- gaseous Si(tBu)Cl3, name: (tert-butyl)trichlorosilane: ωB97M-V without VV10//ωB97X-D3(BJ) (remark: not checked against measurements) average static electronic dipole polarizability 16.8 Å³
- gaseous HfH3(SH), name: trihydrido(sulfanyl)hafnium: ωB97M-V without VV10//ωB97X-D3(BJ) (remark: not checked against measurements) average static electronic dipole polarizability 10.1 Å³
- gaseous SiMe2(NH2), name: amidodimethylsilicon: ωB97M-V without VV10//ωB97X-D3(BJ) (remark: not checked against measurements) average static electronic dipole polarizability 10.5 Å³
- gaseous AlMe2(nPr), name: dimethyl(propyl)aluminium: ωB97M-V without VV10//ωB97X-D3(BJ) (remark: not checked against measurements) average static electronic dipole polarizability 13.5 Å³
- gaseous Al(nBu)Cl2, name: butyldichloroaluminium: ωB97M-V without VV10//ωB97X-D3(BJ) (remark: not checked against measurements) average static electronic dipole polarizability 14.9 Å³
- gaseous Te(vinyl)Cl, name: chloro(vinyl)tellurium: ωB97M-V without VV10//ωB97X-D3(BJ) (remark: not checked against measurements) average static electronic dipole polarizability 11.9 Å³
- gaseous YO(OH), name: hydroxooxoyttrium: ωB97M-V without VV10//ωB97X-D3(BJ) (remark: not checked against measurements) average static electronic dipole polarizability 6.28 Å³
- gaseous MoO2(OiPr), name: isopropoxodioxomolybdenum: ωB97M-V without VV10//ωB97X-D3(BJ) (remark: not checked against measurements) average static electronic dipole polarizability 12.9 Å³
- gaseous HfCpH, name: (cyclopentadienyl)hydridohafnium: ωB97M-V without VV10//ωB97X-D3(BJ) (remark: not checked against measurements; a ground state's spin is unsure; spin-contaminated; a structure keeps a stray imaginary mode) average static electronic dipole polarizability 16.9 Å³
- gaseous SiFClI2, name: chlorofluorodiiodosilane: ωB97M-V without VV10//ωB97X-D3(BJ) (remark: not checked against measurements) average static electronic dipole polarizability 15.7 Å³
- gaseous NbF4Cl, name: chlorotetrafluoroniobium: ωB97M-V without VV10//ωB97X-D3(BJ) (remark: not checked against measurements) average static electronic dipole polarizability 8.26 Å³
- gaseous SnClI2, name: chlorodiiodotin: ωB97M-V without VV10//ωB97X-D3(BJ) (remark: not checked against measurements) average static electronic dipole polarizability 19.7 Å³
- gaseous InH2F, name: fluorodihydridoindium: ωB97M-V without VV10//ωB97X-D3(BJ) (remark: not checked against measurements) average static electronic dipole polarizability 5.34 Å³
- gaseous InCl2(OEt), name: dichloro(ethoxo)indium: ωB97M-V without VV10//ωB97X-D3(BJ) (remark: not checked against measurements) average static electronic dipole polarizability 13.6 Å³
- gaseous CrCp2, name: bis(cyclopentadienyl)chromium: ωB97M-V without VV10//ωB97X-D3(BJ) (remark: not checked against measurements) average static electronic dipole polarizability 18.9 Å³
- gaseous Sc(NH2)2, name: diamidoscandium: ωB97M-V without VV10//ωB97X-D3(BJ) (remark: not checked against measurements) average static electronic dipole polarizability 15.9 Å³
- gaseous Ga(OEt)2, name: diethoxogallium: ωB97M-V without VV10//ωB97X-D3(BJ) (remark: not checked against measurements) average static electronic dipole polarizability 14.3 Å³
- gaseous SnH(OMe)3, name: hydridotrimethoxotin: ωB97M-V without VV10//ωB97X-D3(BJ) (remark: not checked against measurements) average static electronic dipole polarizability 12.9 Å³
- gaseous ZnCl2(py), name: dichloro(pyridine)zinc: ωB97M-V without VV10//ωB97X-D3(BJ) (remark: not checked against measurements) average static electronic dipole polarizability 17.2 Å³
- gaseous Ir(allyl)2, name: bis(allyl)iridium: ωB97M-V without VV10//ωB97X-D3(BJ) (remark: not checked against measurements) average static electronic dipole polarizability 16.2 Å³
- gaseous In(SH)2, name: bis(sulfanyl)indium: ωB97M-V without VV10//ωB97X-D3(BJ) (remark: not checked against measurements) average static electronic dipole polarizability 13.7 Å³
- gaseous ReOCl3, name: trichlorooxorhenium: ωB97M-V without VV10//ωB97X-D3(BJ) (remark: not checked against measurements) average static electronic dipole polarizability 12.7 Å³
- gaseous Sb(SiMe3), name: (trimethylsilyl)antimony: ωB97M-V without VV10//ωB97X-D3(BJ) (remark: not checked against measurements) average static electronic dipole polarizability 16.9 Å³
- gaseous Se(OH), name: hydroxoselenium: ωB97M-V without VV10//ωB97X-D3(BJ) (remark: not checked against measurements) average static electronic dipole polarizability 4.94 Å³
- gaseous CoI2, name: cobalt diiodide: ωB97M-V without VV10//ωB97X-D3(BJ) (remark: not checked against measurements) average static electronic dipole polarizability 15.3 Å³
- gaseous W(C2Me2)(CO)4, name: (2-butyne)tetracarbonyltungsten: ωB97M-V without VV10//ωB97X-D3(BJ) (remark: not checked against measurements) average static electronic dipole polarizability 23.7 Å³
- gaseous Se(SH), name: (sulfanyl)selenium: ωB97M-V without VV10//ωB97X-D3(BJ) (remark: not checked against measurements) average static electronic dipole polarizability 7.54 Å³
- gaseous MoCl4, name: molybdenum tetrachloride: ωB97M-V without VV10//ωB97X-D3(BJ) (remark: not checked against measurements) average static electronic dipole polarizability 15.2 Å³
- gaseous InMe(NEtMe), name: (ethylmethylamido)(methyl)indium: ωB97M-V without VV10//ωB97X-D3(BJ) (remark: not checked against measurements) average static electronic dipole polarizability 16.3 Å³
- gaseous SiEt(NMe2)3, name: tris(dimethylamino)(ethyl)silane: ωB97M-V without VV10//ωB97X-D3(BJ) (remark: not checked against measurements) average static electronic dipole polarizability 22.2 Å³
- gaseous SiMeI2, name: diiodo(methyl)silicon: ωB97M-V without VV10//ωB97X-D3(BJ) (remark: not checked against measurements) average static electronic dipole polarizability 17.2 Å³
- gaseous GeMe3(NHtBu), name: (tert-butylamino)trimethylgermane: ωB97M-V without VV10//ωB97X-D3(BJ) (remark: not checked against measurements) average static electronic dipole polarizability 18.9 Å³